First-principles data

Crystal & Symmetry & System & Functional & Remark & Result \\
\hline
CuRh2Pt & I4/mmm & with the lattice vectors of IrRh2Pt & DFT-LDA & - & mean density of states in a window of roughly ±0.2 eV centred on EF 1.150 states/eV per atom; average Fermi velocity 2.597 10⁵ m/s \\
SrNi2Cd & R-3m & - & MACE-MPA-0 (machine-learned potential) & - & bulk modulus B 54 GPa \\
CuIn4AlSe8 & P-42m & - & PBEsol+D3(BJ) & doubtful: the gap is so narrow that the bands may be inverted & direction-averaged hole mass mh (harmonic mean) 1.436 m_e \\
HfZrPdZn & P4mm & - & SCAN+rVV10 & - & mean density of states in a window of roughly ±0.2 eV centred on EF 0.830 states/eV per atom; average Fermi velocity 3.123 10⁵ m/s \\
K2TlAsCl6 & R3 & -0.8% biaxial strain in the (11-20) plane & GGA-PBEsol & without LO-TO splitting & maximum zone-center phonon frequency (no LO-TO splitting) 256 cm⁻¹ \\
Hf4ZrRh & P4/mmm & - & r²SCAN & - & ab-plane electron-phonon resistivity at room temperature 40.20 μΩ cm; phonon-limited resistivity along the c axis at room temperature 86.18 μΩ cm; λep 0.607; electron mean free path (EMFP) at room temperature 3.011 nm \\
ordered Ta0.5Nb0.5Mo3 & P4/mmm & - & HSE & - & bulk modulus B 266 GPa \\
Mg2HfGe3O10 & Cm & - & r²SCAN & - & average ε∞ 3.571; directionally averaged long-wavelength refractive index 1.890 \\
ordered Lu2S2Te0.5Se0.5 & C2/m & - & HSE & - & min. optical phonon freq. at Γ (imag. as negative) 17.02 cm⁻¹ \\
BeHg2Zn2Se5 & I-4m2 & +1.2% uniaxial strain along [100] & r²SCAN & - & theoretical electronic band gap 0.8 eV \\
Hg2Zn4S3Se3 & P3m1 & - & r²SCAN & - & formation energy -0.7 eV atom⁻¹ \\
MoTiSiGe3 & C2 & (010) plane strained biaxially by -0.75% & r²SCAN & without LO-TO splitting & maximum zone-center phonon frequency (no LO-TO splitting) 369 cm⁻¹ \\
In5NP2As2 & R3m & (0001) plane strained biaxially by -0.8% & GFN1-xTB (tight binding) & - & V/N 25 Å^3/atom \\
ZnTiGa2 & P4/mmm & - & RPA@r2SCAN & - & formation energy -0.4 eV atom⁻¹ \\
AuInTe4 & C2/m & -3% biaxial strain in the (001) plane & PET-OMat-S (machine-learned potential) & - & E_strain 8.943 meV atom⁻¹; mean biaxial stress (tension positive) -1.361 GPa \\
ordered Ba0.5Sr0.5Pb2As2 & P2/m & - & rVV10 & without LO-TO splitting & maximum zone-center phonon frequency (no LO-TO splitting) 168 cm⁻¹ \\
RhPSe & P2_13 & at a pressure of 10 GPa & GGA-PBEsol & - & min. optical phonon freq. at Γ (imag. as negative) 146.7 cm⁻¹ \\
HfWCS & P-6m2 & - & GGA-PBEsol & - & min. optical phonon freq. at Γ (imag. as negative) 58.43 cm⁻¹ \\
HfPdZn2 & F-43m & - & WC & - & V/N 15 Å^3/atom \\
C2ClNO & P-1 & - & r2SCAN+D3(BJ) & doubtful & V/N 17 Å^3/atom \\
LiFeSn2O6 & R3 & - & HSE & not the ground state & ρ 5.924 g/cm^3; mean nearest-neighbour (NN) spacing 2.010 Å; a 5.247 Å; length of lattice vector c 13.97 Å \\
V3IrRh2 & C2/m & - & HSE & - & V/N 13 Å^3/atom \\
RhCu2 & C2/m & - & PET-OMat-S (machine-learned potential) & - & formation energy 0.1 eV atom⁻¹ \\
SrHgSi & P63/mmc & - & SOGGA & - & V/N 25 Å^3/atom \\